Simulation summary

Crystal & Symmetry & Functional & Result \\
\hline
Ag3HfS4 & P-43m & r2SCAN+rVV10 & average Bader volume of Ag 23.2 Å^3; average Bader volume of Hf 13.3 Å^3; average Bader volume of S 32.1 Å^3 \\
Ba$_{3}$Al$_{2}$HfO$_{8}$ & P$\bar{3}$m1 & r2SCAN & average Bader volume of Ba 23.4 Å^3; average Bader volume of Al 3.5 Å^3; average Bader volume of Hf 9.8 Å^3; average Bader volume of O 15.6 Å^3 \\
La$_{2}$Co$_{2}$O$_{7}$ & I$\bar{4}$ & r2SCAN+U & average Bader volume of La 17.5 Å^3; average Bader volume of Co 7.8 Å^3; average Bader volume of O 12.9 Å^3 \\
LaMoPO & P4/nmm & r2SCAN & average Bader volume of La 19.2 Å^3; average Bader volume of Mo 16.7 Å^3; average Bader volume of P 23.4 Å^3; average Bader volume of O 12.7 Å^3 \\
Ag$_{3}$RuO$_{3}$F$_{3}$ & R3 & r2SCAN & average Bader volume of Ag 17.4 Å^3; average Bader volume of Ru 9.7 Å^3; average Bader volume of O 11.8 Å^3; average Bader volume of F 12.0 Å^3 \\
C$_{9}$H$_{10}$AgNO$_{2}$ & P2$_{1}$ & r2SCAN+rVV10 & average Bader volume of Ag 24.0 Å^3; average Bader volume of C 9.5 Å^3; average Bader volume of O 16.1 Å^3; average Bader volume of N 12.2 Å^3; average Bader volume of H 5.6 Å^3 \\
Tl$_{2}$CdSnS$_{4}$ & I$\bar{4}$2m & r2SCAN+rVV10 & average Bader volume of Tl 26.8 Å^3; average Bader volume of Cd 19.1 Å^3; average Bader volume of Sn 17.4 Å^3; average Bader volume of S 28.1 Å^3 \\
LaRh$_{2}$Bi & Pnma & r2SCAN & average Bader volume of La 21.0 Å^3; average Bader volume of Rh 20.0 Å^3; average Bader volume of Bi 25.5 Å^3 \\
Ba2CuF6 & Cmce & r2SCAN & average Bader volume of Ba 23.1 Å^3; average Bader volume of Cu 9.0 Å^3; average Bader volume of F 13.5 Å^3 \\
LaNi$_{2}$In & Pmma & r2SCAN & average Bader volume of La 22.3 Å^3; average Bader volume of Ni 14.5 Å^3; average Bader volume of In 26.0 Å^3 \\
Y$_{4}$As$_{2}$TeSe & P2/m & r2SCAN+rVV10 & average Bader volume of Y 16.1 Å^3; average Bader volume of As 33.4 Å^3; average Bader volume of Te 38.7 Å^3; average Bader volume of Se 33.7 Å^3 \\
SrAs$_{2}$Se$_{4}$ & P1 & r2SCAN+rVV10 & average Bader volume of Sr 19.7 Å^3; average Bader volume of As 22.0 Å^3; average Bader volume of Se 33.9 Å^3 \\